Calculated properties

| compound | symmetry | case | theory | remark | result | lab value |
|---|---|---|---|---|---|---|
| CuSbSe(110) slab | Pmn2₁, No. 31 | - | r2SCAN | - | surface energy 0.2 J/m2 | - |
| NiNb2O6 | P42/mnm | - | HSE06 | - | theoretical least direct gap 3.67 eV; density 5.59 g/cm³; energy above competing phases 27 meV/atom | NiNb2O6 (columbite-type orthorhombic, Pbcn): band gap 2.2 eV |
| ilmenite-type MgTiO₃(101̄7) slab | - | - | PBEsol | - | surface energy 1.1 J/m2 | - |
| Hf5CoSb2 | I4/mcm | - | r2SCAN | - | net moment 0.3 μB/atom | - |
| Sr23CuHf4O32 | Cm | - | r²SCAN0 | the magnetic order is undecided | net moment 0.0 μB/atom | - |
| Fe2HfAl | Fm-3m | - | r2SCAN | - | spin polarisation of the current, negative for the minority spin 0.00 %; lowest plasma frequency of any direction 2.75 eV; highest plasma frequency of any direction 2.75 eV; resistivity times mean free path 15.1 10⁻¹⁶ Ω m²; resistivity times mean free path, along the best axis 15.1 10⁻¹⁶ Ω m²; resistivity times mean free path, along the worst axis 15.1 10⁻¹⁶ Ω m² | - |
| Hf₃Ge₂ | P4/mbm, No. 127 | boron interstitial (Bᵢ) | r2SCAN | - | binding energy of one added B atom 0.45 eV; volume that one added B atom takes up 5.7 Å³; change of the cell's net moment with one B atom added 0.00 μB | - |
| Ag₂MgSiS₄(102) slab | I4̄2m, No. 121 | - | r2SCAN | - | surface energy 0.5 J/m2 | - |